First-principles data

Task: estimate the HSE06 result for neutral antisite Al on the Sc sublattice (site 4 of 4) in monoclinic AlN₈Sc₄Y₃ (P2) (32-atom simulation cell, with respect to the elemental phases) (remark: doubtful: it includes the strain energy of another functional's geometry).
Answer: energy of formation 2.35 eV

Task: estimate the SCAN result for neutral antisite Mo on the W sublattice (site 1 of 2) in orthorhombic ordered W₀.₈Mo₀.₂Si₂ (Immm) (30-atom simulation cell, with respect to the elemental phases) (remark: doubtful: it includes the strain energy of another functional's geometry).
Answer: energy of formation -0.54 eV

Q: What does r2SCAN+D3(BJ)+SOC give for the neutral S self-interstitial in trigonal AlGaSSe (P3m1) (36-atom simulation cell, with respect to the elemental phases) (remark: doubtful: it includes the strain energy of another functional's geometry)?
A: The energy of formation is 1.51 eV.

Q: What does MACE-MPA-0 (machine-learned potential) give for a neutral V vacancy in V2Mo2Al3 (R-3m) (28-atom cell, from the pure elements)?
A: The energy of formation is 1.89 eV.

Q: What does r2SCAN give for neutral antisite Ge on the Si sublattice (site 3 of 3) in monoclinic ordered Sn₀.₀₆₂₅Ge₀.₇₅Si₀.₁₈₇₅ (Pm) (32-atom simulation cell, with respect to the elemental phases)?
A: The energy of formation is -0.03 eV.

Task: estimate the r2SCAN result for a neutral Au vacancy (5-fold site) in Sr2MgAu3Ga4 (P-4m2) (30-atom cell, from the pure elements) (remark: doubtful: it includes the strain energy of another functional's geometry).
Answer: energy of formation 1.53 eV

Q: What does r2SCAN give for a neutral Al vacancy (4-fold site) in θ-Al2O3 (C2/m) (30-atom cell, O-rich) (remark: doubtful)?
A: The energy of formation is 4.35 eV.

Task: estimate the PBEsol result for a neutral Hg-on-Ti antisite in TiHg2Cd (P4/mmm) (32-atom cell, from the pure elements).
Answer: energy of formation 0.77 eV